{"formula": "Bi₂O₆Sr", "sg": "P-31m, no. 162", "xc": "r2SCAN+rVV10", "density [g/cm³]": 7.03, "energy above competing phases [meV/atom]": 34, "cohesive energy [eV/atom]": 4.23}
{"formula": "Bi₂NiPb₂", "sg": "P4bm, no. 100", "xc": "r2SCAN meta-GGA", "density [g/cm³]": 10.98, "energy above competing phases [meV/atom]": 83, "cohesive energy [eV/atom]": 2.91, "states at Fermi level [per eV per atom]": 0.46}